YSc2InN4 (P2/m)
functional: LDA
remark: doubtful: it includes the strain energy of another functional's geometry
formation enthalpy: -1.62 eV per atom

HfNbCSi (P-3m1)
functional: SOGGA
density of states within about 0.2 eV of the Fermi energy: 0.347 states/eV per atom

NaGeBi (P63mc)
functional: r2SCAN
formation enthalpy: -0.15 eV per atom

Cs2TlAlCl6 (Fm-3m), +0.75% (111) biaxial strain
functional: r2SCAN
computed VBM–CBM gap: 4.34 eV

Sn2As2Te5 (P-3m1), ε_biax = -1.5% in the (0001) plane, all other strains zero
functional: r2SCAN+rVV10
E_strain: 4.939 meV atom⁻¹
mean in-plane normal stress in the tension-positive convention: -1.802 GPa

AgCu7 (R-3m)
functional: mBEEF
computed VBM–CBM gap: 0.00 eV

Li2ZnTi3O8 (P213), +1.6% (001) biaxial strain
functional: r2SCAN
static relative permittivity: 32.1
experiment: unstrained Li2ZnTi3O8 (P4332): static permittivity 26.68 (ceramic, microwave frequency, molten-salt powder, sintered at 975 C)

CoCuAl3 (I4mm), at the lattice parameters of RuCuAl3
functional: r2SCAN
net spin moment: 0.18 μ_B/atom

Fe4TiSi3 (P4/mmm), +1% biaxial strain in the (001) plane
functional: PBEsol
atomic volume: 10.8 Å^3/atom

lanthanum chromate(V) (C2/c), at the lattice parameters of LaMoO4
functional: PBEsol
density of states within about 0.4 eV of the Fermi energy: 0.389 states/eV per atom
DOS spin polarization near E_F: 95.85 %
maximum spin magnetic moment on a single atom: 0.898 Bohr magnetons

Fe6CoNi5 (P2/m)
functional: PET-OMat-S (machine-learned potential)
atomic volume: 11.2 Å^3/atom

CaAuSb (P63mc)
functional: r2SCAN
formation enthalpy: -0.93 eV per atom

NbMoS2Se2 (R3m)
functional: r2SCAN+D3(BJ)
atomic volume: 19.6 Å^3/atom

TlSrF3 (Pm-3m)
functional: SevenNet-l3i5 (machine-learned potential)
atomic volume: 21.7 Å^3/atom

Li8SnSiO8 (Amm2)
functional: HSE06
computed VBM–CBM gap: 5.30 eV

Ru3Co (Imm2)
functional: r2SCAN+rVV10
net spin moment: 0.32 μ_B/atom

Zn2CrO4 (C2/c), on the lattice of Zn2WO4
functional: N12
maximum spin magnetic moment on a single atom: 1.699 Bohr magnetons

lithium disulfide (Fm-3m)
functional: PBEsol
atomic volume: 15.2 Å^3/atom

AcLaTl2Te3Se (C2/m)
functional: PBEsol
harmonic mean of the directional hole effective masses: 0.269 m_0

CdMgZn3O5 (P1), -2.4% strain applied along the [010] axis
functional: PET-OMAD-S (machine-learned potential)
atomic volume: 12.5 Å^3/atom

C12H16Cl2AgN4O2 (P-1)
functional: rVV10
remark: doubtful: a missing or small moment may come from starting with too little spin, or none
density of states within about 0.4 eV of the Fermi energy: 0.074 states/eV per atom

Fe2CoNiB4 (Pm), Amm2 atomic arrangement
functional: PBEsol
remark: doubtful: it relaxed to a cell whose proportions differ from the given one's by over 8%
density of states within about 0.4 eV of the Fermi energy: 0.496 states/eV per atom
DOS spin polarization near E_F: -12.11 %
maximum spin magnetic moment on a single atom: 0.707 Bohr magnetons

FePd2Au (R-3m)
functional: r2SCAN
density of states within about 0.2 eV of the Fermi energy: 0.609 states/eV per atom
average Fermi velocity: 5.295 10⁵ m/s
DOS spin polarization near E_F: -55.69 %
maximum spin magnetic moment on a single atom: 3.302 Bohr magnetons

Hf3Ti2In3 (Immm)
functional: PET-MAD-S 1.6 (machine-learned potential)
softest optical mode frequency at q = 0 (negative if unstable): 73.03 cm^-1

Sr2Ca2Bi2Se (I4/mmm), under an applied pressure of 2 GPa
functional: PBEsol
computed VBM–CBM gap: 0.57 eV

Rb2Se5 (C2/m), at the lattice parameters of K2Se5
functional: HSE06
average nearest-neighbour interatomic distance: 2.685 Å
avg. NN distance at the Rb site (9 neighbors): 3.515 Å

C14H14N4O6 (P-1), at 1.5 GPa
functional: PET-OMat-S+D3(BJ) (machine-learned potential)
remark: without LO-TO splitting
highest Γ-point phonon frequency: 3357 cm^-1

Li3RhH6 (C2/m)
functional: PBEsol+DMFT
computed VBM–CBM gap: 2.87 eV

zinc hexafluorotitanate (Fm-3m), under an applied pressure of 4 GPa
functional: HSE06
atomic volume: 14.2 Å^3/atom

Ba3Ni2O6 (I4/mmm), -2.4% biaxial strain in the (100) plane
functional: PBEsol
remark: doubtful
mean in-plane normal stress in the tension-positive convention: -3.313 GPa

Ga5N3PAs (R3m)
functional: PET-MAD-S 1.6 (machine-learned potential)
G_VRH: 62.99 GPa
Hill-averaged Young's modulus: 160.9 GPa
elastic constant C11: 199.0 GPa
elastic constant C12: 66.05 GPa
elastic constant C13: 74.67 GPa
elastic constant C33: 263.5 GPa

NpMn2Si2 (I4/mmm)
functional: HSE06
density of states within about 0.2 eV of the Fermi energy: 0.304 states/eV per atom
DOS spin polarization near E_F: -25.33 %
maximum spin magnetic moment on a single atom: 3.989 Bohr magnetons